DFT results

a short-circuited asymmetric capacitor of tetragonal PbTiO3 (001) (P4mm) on SrRuO3(001) with SrO termination, topped by Ag(001) (17 cation planes thick, ending in TiO2, cubic perovskite SrRuO3 and fcc Ag strained to fit the film, abrupt single-domain model, polarized away from the top interface, reached by spontaneous reversal from the opposite polarity, at the interface that the polarization points toward) was studied in r2SCAN+rVV10 (remark: not checked against measurements; the top electrode is strained by up to 5.0%; the film reconstructed here), where its density of atomic contacts across the interface between film-side Ti and electrode-side Sr equals 26.6 per nm², its shortest contact distance between film Ti and electrode Sr atoms equals 3.44 angstrom, its avg. contact length, film Ti to electrode Sr equals 3.44 angstrom, its density of atomic contacts across the interface between film-side Pb and electrode-side Sr equals 6.6 per nm², its shortest contact distance between film Pb and electrode Sr atoms equals 3.99 angstrom and its avg. contact length, film Pb to electrode Sr equals 3.99 angstrom.